{"formula": "SrHg2", "sg": "No. 74", "xc": "r²SCAN", "crystallographic density D_x [g cm⁻³]": 9.54, "signed distance to the hull of all other phases (positive above) [meV per atom]": -55, "cohesion energy [eV atom⁻¹]": 1.47, "DOS at the Fermi level [per eV per atom]": 0.58}
{"formula": "Au3NbTe4", "sg": "No. 215", "xc": "r²SCAN", "crystallographic density D_x [g cm⁻³]": 8.01, "signed distance to the hull of all other phases (positive above) [meV per atom]": -41, "cohesion energy [eV atom⁻¹]": 3.52}
{"formula": "Y2O2Te", "sg": "I4/mmm", "xc": "r²SCAN", "crystallographic density D_x [g cm⁻³]": 5.84, "cohesion energy [eV atom⁻¹]": 6.49}
{"formula": "ReTc5Sn2As12", "sg": "No. 42", "xc": "r2SCAN+rVV10", "crystallographic density D_x [g cm⁻³]": 8.79, "signed distance to the hull of all other phases (positive above) [meV per atom]": -4, "cohesion energy [eV atom⁻¹]": 4.51}
{"formula": "TiAu2Cd", "sg": "No. 225", "xc": "GGA-PBEsol", "crystallographic density D_x [g cm⁻³]": 13.36, "DOS at the Fermi level [per eV per atom]": 0.56}
{"formula": "Cu3S2", "sg": "No. 113", "xc": "GGA-PBEsol", "crystallographic density D_x [g cm⁻³]": 5.69, "DOS at the Fermi level [per eV per atom]": 1.17}
{"formula": "LaBi2O4Cl", "sg": "No. 123", "xc": "r²SCAN", "crystallographic density D_x [g cm⁻³]": 7.62, "cohesion energy [eV atom⁻¹]": 4.82}
{"formula": "Ti2W4Tc", "sg": "R-3m", "xc": "r²SCAN", "crystallographic density D_x [g cm⁻³]": 14.14, "signed distance to the hull of all other phases (positive above) [meV per atom]": 22, "cohesion energy [eV atom⁻¹]": 6.99, "DOS at the Fermi level [per eV per atom]": 0.49}